Calculated properties

Calculations on the (W_Hf–Ca_Hf) defect complex in monoclinic hafnium oxide (charge -2, spin 1, about C1 symmetry, nucleus: Hf with 7 O at 2.06 to 2.25 Å, 3.41 Å from the atom with the most spin) with r2SCAN on HSE06 geometries (remark: hardly checked against measurements for such a metal; the isotropic part lacks core polarization) yield an isotropic ¹⁷⁷Hf hyperfine coupling a of 7.24 MHz and an axial ¹⁷⁷Hf hyperfine coupling b (A∥ = a + 2b) of -0.22 MHz.